Computed values

GeV3OS4 in #2; r²SCAN+rVV10; D_calc 3.82 g/cm³; energy relative to the most stable decomposition products 134 meV/atom; energy of cohesion 5.01 eV atom⁻¹
magnesium zinc gallium nitride (MgZn2GaN3) in #186; r²SCAN; net magnetic moment μ 0.00 μB/atom
Ba3MoOSe4 in #62; r²SCAN; maximum atomic magnetic moment μ_max 0.68 Bohr magnetons; saturation magnetization 0.00 T; ferromagnetic stabilization energy relative to the lowest competing magnetic order -9 meV per magnetic atom
palladium phosphide (Pd4P) in #6; r²SCAN; E_form -0.41 eV atom⁻¹
Cu3SiO3 in Pmma; r²SCAN; D_calc 5.70 g/cm³; energy relative to the most stable decomposition products 201 meV/atom; energy of cohesion 4.87 eV atom⁻¹; density of states at the Fermi level 0.17 per eV per atom
ReCoCu2AuGe in P3m1; r²SCAN; computed bandgap energy 0.00 eV
lanthanum copper oxide (LaCu3O6) in #137; r²SCAN (remark: the magnetic order is undecided); maximum atomic magnetic moment μ_max 0.80 Bohr magnetons; saturation magnetization 0.11 T; absolute spin polarisation at the Fermi level 70 %; ferromagnetic stabilization energy relative to the lowest competing magnetic order -33 meV per magnetic atom
AuRhGe2S6 in #60; r²SCAN+rVV10; net magnetic moment μ 0.00 μB/atom
YFeO2(AsO4) in #11; r²SCAN+U+rVV10; average volume per atom 11.8 Å³ per atom
Fe6CoPt2 intermetallic in #139, (103) surface plane; r²SCAN; electron work function 4.16 eV
nickel niobium oxide (NiNbO4) in #12; r²SCAN (remark: the magnetic order is undecided); net magnetic moment μ 0.17 μB/atom
tungsten molybdenum oxide (WMoO6) in #19, element: O; r²SCAN, with a core hole; average O 1s binding energy (core-hole method) 527.86 eV; range of O 1s core-level binding energies across sites 0.19 eV
ZrPd2 intermetallic in #139; r²SCAN; E_form -0.79 eV atom⁻¹
Mg3Co2 intermetallic in #213, (210) surface plane; r²SCAN; electron work function 3.43 eV
Co3Cd4Sn3 intermetallic in #229; r²SCAN; D_calc 8.39 g/cm³; energy of cohesion 2.60 eV atom⁻¹; density of states at the Fermi level 0.429 per eV per atom
Ta2NbMn3 intermetallic in #164; r²SCAN; shear modulus G 121 GPa; E 311 GPa
CuAuO(SeO3) in P-1; r²SCAN+rVV10; E_form -0.56 eV atom⁻¹
MoPdAg2 intermetallic in #11; r²SCAN; computed bandgap energy 0.00 eV
α-Sr2VO4 in #139, bands: r2scan, kelvin: 600; r²SCAN+DMFT on the frontier bands at 600 K, paramagnetic; persistent local magnetic moment along one axis in the paramagnetic state (frontier-band DMFT) 1 Bohr magnetons
Ge3SiTe5 in #7; r²SCAN+rVV10; net magnetic moment μ 0.00 μB/atom
Ti5Fe6Ga intermetallic in #65; r²SCAN; net magnetic moment μ 0.00 μB/atom
Cu3GeO5 in #13; r²SCAN; average volume per atom 11.4 Å³ per atom
TiC30Sb3Te6 in #143; r²SCAN; average volume per atom 15.4 Å³ per atom
barium molybdenum antimonide (BaMo4Sb12) in #204; r²SCAN; maximum atomic magnetic moment μ_max 1.87 Bohr magnetons; saturation magnetization 0.25 T; absolute spin polarisation at the Fermi level 93 %; ferromagnetic stabilization energy relative to the lowest competing magnetic order 38 meV per magnetic atom